Q: What does r2SCAN molecular dynamics give for the recoil ejection of H from the surface of initially bare Cu(111), then modified (added H: 9.1 per nm²) (kick along the outward normal to the H atom, which has 3 H-Cu bonds to the surface and is outermost, 0.66 nm² cell at 0 K, one trajectory after a recoil of 2.72 eV)?
A: The atomic-sphere-projected spin magnetic moment of the hydrogen at 2.44 fs into the trajectory is 0.00 μ_B, the atomic-sphere-projected spin magnetic moment of the hydrogen at 5.41 fs into the trajectory is 0.00 μ_B, the atomic-sphere-projected spin magnetic moment of the hydrogen at 9.9 fs into the trajectory is 0.30 μ_B and the atomic-sphere-projected spin magnetic moment of the hydrogen at 15.67 fs into the trajectory is 0.35 μ_B.

Task: estimate the r2SCAN on HSE06 geometries result for a titanium-for-hafnium substitution paired with a silicon-for-hafnium substitution in monoclinic HfO2 [#14] (charge +1, spin 1/2, about C1 symmetry, nucleus: Hf with 7 O at 2.01 to 2.35 Å, 2.35 Å from the atom with the most spin) (remark: a lower, rearranged state exists).
Answer: site spin magnetisation (Voronoi-cell integration) -0.012 electrons

Q: What does r2SCAN+rVV10 on r2SCAN geometries give for one impact of a neutral 35 eV Ar atom on half-monolayer O on Mo(110), (2×1) structure with O in threefold-coordinated hollow sites (normal incidence, aimed 0.1 Å from the highest atom (O), path passing 0.10 Å from O 1.1 Å above the top and 1.65 Å from Mo at the top, slab at 0 K, at peak force on the projectile) (remark: not checked against measurements; one trajectory, not a mean)?
A: The E_pot relative to the resting slab plus the isolated projectile is 16.35 eV.

Q: What does HSE06 give for a zinc-for-gallium substitution paired with an iron-for-gallium substitution in hexagonal GaN (charge -1, spin 5/2, about Cs symmetry, nucleus: Ga with 4 N at 1.94 to 1.95 Å, 3.19 Å from the atom with the most spin) (remark: the isotropic part lacks core polarization)?
A: The principal value of A(⁶⁹Ga) closest to zero is 4.78 MHz, the intermediate-magnitude principal value of the ⁶⁹Ga hyperfine tensor is 5.56 MHz and the largest-magnitude principal value of the ⁶⁹Ga hyperfine tensor is 7.84 MHz.

Q: What does ωB97M-V//ωB97X-D3(BJ) give for the gas-phase dissociative electron attachment e⁻ + PtMe3(NH2) → PtMe3 + NH2⁻ (remark: not checked against measurements)?
A: The 0 K thermochemical limit for the reaction is 1.87 eV.

Q: What does r2SCAN give for an O atom (bonded to 2 Ga and 1 Zn; 3.57 Å from the defect) at an O vacancy (charge +2; the missing O was bonded to 1 In, 2 Ga and 1 Zn; nearest metals Ga at 1.9 Å, Zn at 2.2 Å, In at 2.3 Å, Ga at 2.4 Å and Ga at 3.5 Å) in amorphous InGaZnO_x (In/Ga/Zn molar ratio 1/4/1) (remark: not checked against measurements; a learned potential made the glass; includes a lasting rearrangement of the glass; without the cell's charged background, about 0.2 eV higher per unit of positive charge; with the core hole its sign may differ)?
A: The initial-state O 1s core-level shift (CLS) from the mean O binding energy in the defect-free film is -0.42 eV and the initial-state ΔBE(O 1s) vs. the same atom without the defect is 0.10 eV.

Q: What does transition-state theory on r2SCAN+rVV10 give for one H2 molecule in amorphous In2O3 network (at one cell's bottleneck, in a ring of 3 In and 3 O atoms, centred 1.84 Å from the nearest atom of the undisturbed glass, closest contact H to O 1.87 Å) (remark: not checked against measurements; a learned potential made the glass; for the intact gas, which may also react with the glass; a lower path may be missing; uncertain by an order of magnitude or more; a real film may be far more permeable)?
A: The decimal logarithm of the permeability P (mol m⁻¹ s⁻¹ Pa⁻¹) of that simulation cell in the dilute-gas limit at 25 °C is -51.9, the decimal logarithm of the permeability P (mol m⁻¹ s⁻¹ Pa⁻¹) of that simulation cell in the dilute-gas limit at 200 °C is -37.8 and the decimal logarithm of the permeability P (mol m⁻¹ s⁻¹ Pa⁻¹) of that simulation cell in the dilute-gas limit at 400 °C is -30.7.

Task: estimate the r2SCAN ΔSCF result for a W atom (bonded to 1 H at 1.84 Å and 10 W at 2.65 to 3.18 Å; bonded to the added H; 2.1 Å into the electrode from the electrode's outer plane) at interstitial H (3.3 Å into the electrode from the electrode's outer plane) in a stack of W(110)/monoclinic HfO2(010)/W(110) with an excess of 5.6 O atoms nm⁻² (remark: atoms' shifts narrowly missed their lab check; one small model of the interface).
Answer: W 4f7/2 BE (vs. EF, calibrated to one measured line) 31.29 eV and W 4f core-level shift relative to the mean binding energy inside the defect-free electrode 0.19 eV

Q: What does harmonic transition-state theory on RPBE//rev-vdW-DF2 give for *SiFCH3 → *CH3 + *SiF on the Si-terminated (110) facet of Mo5Si3?
A: The log10 k_fwd (s⁻¹) at 200 °C is -4.9, the log10 k_fwd (s⁻¹) at 300 °C is -1.9, the log10 k_fwd (s⁻¹) at 400 °C is 0.2 and the log10(k_rev/s⁻¹) at 300 °C, per site at unit coverages is 3.1.

Q: What does r2SCAN give for an iron-for-tantalum substitution in LiNbO3-type LiTaO3?
A: The m_loc(Fe), q = -2, PAW-sphere projection is 4.11 μ_B and the m_loc(Fe), q = -3, PAW-sphere projection is 3.63 μ_B.

Task: estimate the DD-PBE0 on r2SCAN geometries result for tungsten interstitial in methylated silica glass (SiCOH) with two methyls per three silicon atoms (q = 0, ensemble mean over amorphous models, lowest-energy site in each) (remark: not checked against measurements; the glass is a bond-switching model; this method may prefer other sites).
Answer: incorporation energy relative to an isolated W atom -1.80 eV

Q: What does LAK + Landauer transport give for a CsCl-type RuAl bicrystal with P-for-Ru substitution at its Σ5 (210)[001] symmetric tilt boundary (number of solute atoms per unit GB area = 0.84 nm⁻²) (remark: the same calculation in r2SCAN missed its lab check on pure metals' clean boundaries; may not be converged)?
A: The change in specific resistance relative to the clean grain boundary is 1.04 fΩ m², the RA product is 2.99 fΩ m², the average reflection probability R is 79.9 % and the ballistic Landauer conductance per unit area is 0.2670 ×10¹⁵ S/m².

Task: estimate the B3LYP-D4/C-PCM result for the first intermediate in the aqueous cleavage of the Si-O bond of Si(OSiH3)2(OH)-OH (a cluster model of SiO2) by HF2⁻ with NH4⁺ (3 further explicit waters, etchant at 1 mol/L, its parts already together, associative path; at this point: adduct).
Answer: distance between the central Si and the leaving O 1.677 Å, Si–F bond distance (new bond) 1.800 Å and angle between the newly formed bond and the leaving-group bond 89 degrees

Task: estimate the harmonic transition-state theory on optB88-vdW//rev-vdW-DF2 result for the reaction Ni(EtCp)2* → Ni(cyclo[C(CHCH3)CHCHCHCH])(EtCp)* + H* on Ni/Si-terminated NiSi(111) precovered with 3.9 CH3 per nm² (1.54 nm² cell) (remark: the same calculation in rev-vdW-DF2 missed its lab check on clean surfaces' barriers; any barrier to entering the layer is left out; may be too fast, as any rise to the separated fragments isn't counted).
Answer: base-10 logarithm of the reaction probability per incident gas molecule at 300 °C, if not blocked by the layer -0.2

Task: estimate the r2SCAN result for an O atom (bonded to 1 Ga and 2 Zn; 3.84 Å from the defect) at an O vacancy holding two H (charge +2; as one H on metal and a hydroxyl; the missing O was bonded to 2 Ga and 1 Zn; nearest metals Ga at 1.7 Å, Zn at 2.0 Å, Ga at 2.9 Å, Zn at 3.0 Å and Ga at 3.3 Å) in amorphous Ga-Zn-O with Ga:Zn = 1:5 (remark: not checked against measurements; a learned potential made the glass; without the cell's charged background, about 0.2 eV higher per unit of positive charge; with the core hole its sign may differ).
Answer: initial-state O 1s core-level shift (CLS) from the mean O binding energy in the defect-free film -0.21 eV and initial-state ΔBE(O 1s) vs. the same atom without the defect -0.07 eV

Task: estimate the optB88-vdW//rev-vdW-DF2 result for F-precovered Ru(0001) (11.8 F per nm²) with adsorbed SiH4 (periodic surface cell of 1.02 square nanometres) (remark: the same calculation in rev-vdW-DF2 missed its lab check on clean surfaces).
Answer: binding energy to the surface (negative if bound) -0.82 eV

Task: estimate the PBEsol result for Re diffusion in fcc Rh (bulk) (remark: the same calculation in r2SCAN missed its lab check; not relaxed in its magnetic state).
Answer: ΔE(Re_Rh–V_Rh) vs. the lowest-energy Re configuration there 1.99 eV

Q: What does DD-r2SCAN give for an iron-for-aluminum substitution in wurtzite AlN (total magnetic moment 5 μB for q = 0 and 4 μB for q = -1)?
A: The configuration coordinate displacement ΔQ for the 0/-1 transition is 0.81 amu^½ Å and the maximum atomic displacement between charge states 0 and -1 is 0.11 Å.

Q: What does ωB97M-V/SMD//B3LYP-D4 give for the third transition state (TS3) in the mechanism by which H3PO4 breaks the Zr–O bond of Zr(OH)F2-OZr(OH)3 (a cluster representing ZrO2) in water (3 further explicit waters, etchant at 1 mol/L, a path on which the metal first binds the new group; at this point: Zr-O forms)?
A: The Wiberg bond order between the central Zr and the leaving O is 0.51, the IAO charge on the central Zr atom is 1.89 e, the partial charge on the leaving oxygen from intrinsic atomic orbital analysis is -0.82 e and the Wiberg bond index of the forming Zr–O bond is 0.07.

Q: What does rev-vdW-DF2 give for AlI3/NiAl(110) (Al/Ni termination, acac precoverage 2.4 × 10¹⁴ cm⁻²) (1.64 nm² cell, acac: acetylacetonate) (remark: this method missed its lab check on clean surfaces; it may split as it lands; the clean surface's cell may differ in width)?
A: The E_ads − E_ads(clean surface), positive if weaker is 0.49 eV.

Q: What does rev-vdW-DF2 give for the band of the antisymmetric Si-O stretch of OH bonded to Si (mixed with the bend of OH bonded to Si; one mode per cell) at the reacting site before the step O-H* + (O)2Hf(C5H5)(NMe2)* → (O)3Hf(C5H5)* + HNMe2 (earlier: HfCp(NMe2)3 binds at O-H and loses NMe2 as HNMe2, then the grafted group loses NMe2 as HNMe2 to another O-H) on a-SiO2 with 4.1 surface OH sites per nm² (slab model with a cell area of 1.5 nm²) (remark: not checked against measurements; one small patch, and a learned potential made the glass)?
A: The surface-normal component of the infrared intensity per cell is 8.0 km/mol.

Task: estimate the r2SCAN result for bromine hopping between interstitial positions in VSi2 [#180] (resting configuration: Br on an Si site, Si pushed out, highest-energy saddle for in-plane (001) diffusion, Br bonded to 3 V and 2 Si, Si atoms shifted from lattice positions).
Answer: Br Bader charge -0.99 e and QTAIM atomic basin volume of Br 16.6 Å^3

Task: estimate the r2SCAN with half a core hole result for an O atom (neighbours Ga at 1.84 Å (which has 4 O), Ga at 1.91 Å (5 O), In at 2.22 Å (5 O); 2.49 Å from the defect) at an O vacancy (charge 0; the missing O was bonded to 1 In and 2 Ga; nearest metals Ga at 1.5 Å, In at 1.9 Å, Ga at 2.4 Å, Ga at 3.3 Å and Ga at 3.7 Å) in amorphous In-Ga-Zn oxide (In:Ga:Zn = 2:3:1) (1 eV broadening, energy scale calibrated to ZnO's measured peak) (remark: not checked against measurements; a learned potential made the glass).
Answer: absolute height of the 1st of 2 peaks in the oxygen K-edge absorption spectrum 1.08 Mb and maximum cross-section σ_max of O K-edge absorption peak 2 of 2 0.90 Mb

Task: estimate the ωB97X-D3(BJ) result for the reactant complex of the gas-phase oxidative addition IrCp + H2O → IrHCp(OH) (total spin 1).
Answer: length of the O–H bond that is cleaved in the reaction 0.97 Å, O-H Mayer bond order (bond broken by the reaction) 0.96, Ir-O internuclear distance for the bond formed in going from reactants to products 2.19 Å, Ir–O Mayer BO (bond made in the reaction) 0.32, Ir-H internuclear distance for the bond formed in going from reactants to products 2.65 Å and Ir–H Mayer BO (bond made in the reaction) 0.00